Calculated properties

TASK predicts that oxygen vacancy with incorporated nitrogen near the interface between amorphous ZrO2 and the amorphous Al2O3 beneath it (0.1 Å deep in a-Al2O3, measured from interface 1) (remark: one site in one model; the defect moves or rebonds away from this site; includes a wider rearrangement of the stack; an unsure charge correction; its depth differs with its charge; the same calculation in HSE06 missed its lab check) has a transition level above valence band of amorphous ZrO2 (+5/+2) of 1.10 eV.

HSE predicts that an O vacancy near the interface of amorphous ZrO2 on amorphous SiO2 (0.3 Å into the amorphous ZrO2 from interface 1) (remark: one site in one model; a metastable level; a lower structure may be missing; this method missed its lab check) has a transition level above valence band of amorphous ZrO2 (+2/+1) of 4.13 eV.